DFT results

With DFT (LDA), we obtain for cubic methane (space group I$\bar{4}$3m, #217) (at 1 GPa) (remark: doubtful: the pseudopotential, basis or grid may have caused an error) a volume per atom of 6.9 A^3/atom. With rMS-RPBEl, we obtain for rhombohedral KNaSrCaCl$_6$ (space group R3, #146) (remark: doubtful) a hole conductivity effective mass (directional harmonic mean) of 2.834 mₑ. With DFT (PBEsol), we obtain for orthorhombic Ta$_2$Ag (space group Fmmm, #69) a lowest zone-center optical phonon frequency (negative if imaginary) of 73.35 1/cm. Calculations on Pt3Ag7 (space group C2/m) (-0.75% biaxial strain in the (001) plane) with DFT (PBEsol) yield a volume per atom of 15.9 A^3/atom. Calculations on trigonal Cd$_2$Zn$_4$S$_5$Te (space group P3, #143) with DFT (PBEsol) yield a formation energy per atom of -0.68 eV atom⁻¹. Calculations on GdF3 (space group P63/m) with DFT (PBEsol) yield a C$_{44}$ of 46.10 GPa, a Poisson's ratio (Hill) of 0.294, a longitudinal wave speed c$_L$ in a polycrystal of 4.183 km s⁻¹, a v$_t$ (polycrystal) of 2.259 km s⁻¹ and a Debye temperature from elastic constants of 312.0 K. With PET-OMat-S (machine-learned potential), we obtain for tetragonal GdMnSi (space group P4/nmm, #129) a volume per atom of 18.6 A^3/atom. With SCAN, we obtain for NiAs-type PtSn (space group P6$_3$/mmc, #194) a near-Fermi-level density of states (DOS, window half-width ≈ 0.2 eV) of 0.342 states/eV per atom and a ⟨v$_F$⟩ of 10.33 10⁵ m/s. With evGW0@r2SCAN, we obtain for tetragonal Ga$_5$H$_9$ (space group I4mm, #107) (at 1 GPa) a computed VBM–CBM gap of 4.28 eV. With PET-OMat-S (machine-learned potential), we obtain for tetragonal ScRh$_2$PtB (space group P4/mmm, #123) a lowest zone-center optical phonon frequency (negative if imaginary) of 85.24 1/cm. With MACE-MPA-0 (machine-learned potential), we obtain for Ba2BiNbO6 (space group C2/m) a lowest zone-center optical phonon frequency (negative if imaginary) of 38.09 1/cm. With DFT (PBEsol), we obtain for Mg2CuFeO3Se (space group P4/nmm) a theoretical density of 4.902 g cm⁻³, a mean nearest-neighbour distance of 2.063 angstrom, a cell parameter a of 3.690 angstrom, a unit-cell edge length c of 14.68 angstrom and a mean radius of the first coordination shell around the magnesium site of 2.114 angstrom. With DFT (PBEsol), we obtain for trigonal RbTlZn$_2$Bi$_2$ (space group P$\bar{3}$m1, #164) a C$_{33}$ of 22.15 GPa, a C$_{44}$ of 11.96 GPa, a Poisson's ratio (Hill) of 0.285, a longitudinal wave speed c$_L$ in a polycrystal of 2.413 km s⁻¹, a v$_t$ (polycrystal) of 1.324 km s⁻¹ and a Debye temperature from elastic constants of 138.8 K. With DFT (LDA), we obtain for Cs2NaTiCl6 (space group Fm-3m) (at 6 GPa) (remark: doubtful: the average over energy may be far from the value at the Fermi level itself, and can even change the other way) a near-Fermi-level density of states (DOS, window half-width ≈ 0.2 eV) of 0.671 states/eV per atom. Calculations on trigonal In$_2$Ga$_3$Al$_3$As$_8$ (space group P3m1, #156) (P3m1 order with 0% unlike pairs) with DFT (r2SCAN) yield a volume per atom of 24.2 A^3/atom. With OFR2, we obtain for cubic WNi$_7$ (space group Fm$\bar{3}$m, #225) (+2.4% uniaxial strain along [111]) (remark: doubtful) a max. atomic spin moment m$_s$ of 0.755 μ_B. With DD-r2SCANH, we obtain for monoclinic C$_{22}$H$_{16}$N$_2$ (space group P2$_1$/c, #14) a computed smallest direct gap of 4.022 eV. Calculations on monoclinic Ti$_2$ReSSe$_5$ (space group Cm, #8) with rev-vdW-DF2 yield a volume per atom of 20.3 A^3/atom. Calculations on BaSb2Nb2O9 (space group I4/mmm) with r2SCAN+D3(BJ) yield a theoretical density of 6.465 g cm⁻³, a mean nearest-neighbour distance of 2.089 angstrom, a cell parameter a of 3.918 angstrom and an average of the 4 shortest interatomic distances from the Sb site of 2.235 angstrom. Calculations on hexagonal titanium disulfide (space group P6$_3$mc, #186) with QSGW yield a computed VBM–CBM gap of 0.92 eV. When TiS2 (P-3m1) is measured, the band gap is 0.2 eV (approximate, degenerate semiconductor). Calculations on monoclinic Y$_3$Al$_3$Ta$_2$O$_{14}$ (space group C2, #5) with MACE-MPA-0 (machine-learned potential) (remark: without LO-TO splitting) yield a highest optical phonon frequency at Γ of 870 1/cm. Calculations on Pb2Sc2O5 (space group Pbam) (at 6 GPa) with DFT (PBEsol) yield a volume per atom of 13.8 A^3/atom. With hybrid DFT (HSE06), we obtain for Ta3Au (space group Cmmm) (at 8 GPa) a near-Fermi-level density of states (DOS, window half-width ≈ 0.2 eV) of 0.580 states/eV per atom, a ⟨v$_F$⟩ of 5.049 10⁵ m/s, a Hill-averaged shear modulus G$_H$ of 64.43 GPa, a Young's modulus (Voigt–Reuss–Hill average) of 177.1 GPa, a Poisson's ratio (Hill) of 0.375 and a longitudinal wave speed c$_L$ in a polycrystal of 4.226 km s⁻¹. Calculations on tetragonal CrIr$_2$Zn (space group P4/mmm, #123) with DFT (PBEsol) yield a C$_{13}$ of 197.4 GPa, a C$_{33}$ of 348.8 GPa, a C$_{44}$ of 142.9 GPa, a Poisson's ratio (Hill) of 0.287, a longitudinal wave speed c$_L$ in a polycrystal of 5.323 km s⁻¹ and a v$_t$ (polycrystal) of 2.911 km s⁻¹.